First-principles data

Within r2SCAN, SrAcPt₂ intermetallic (Amm2, no. 38) is found to have a ħω_p of 4.21 eV, a Fermi-surface rms average of vF of 6.29 ×10⁵ m/s, a ρ0 × λ of 18.3 ×10⁻¹⁶ Ω m², a minimum plasma frequency of 3.85 eV, a largest intraband plasma frequency of 4.60 eV and a product of resistivity and electron mean free path along the most favourable axis of 16.4 ×10⁻¹⁶ Ω m².
neptunium plutonium nitride (NpPu₂N₃) (Immm, no. 71) was studied in r2SCAN, where its ħω_p equals 1.07 eV, its Fermi-surface rms average of vF equals 0.94 ×10⁵ m/s, its ρ0 × λ equals 43.1 ×10⁻¹⁶ Ω m², its minimum plasma frequency equals 0.52 eV, its largest intraband plasma frequency equals 1.39 eV and its product of resistivity and electron mean free path along the most favourable axis equals 23.1 ×10⁻¹⁶ Ω m².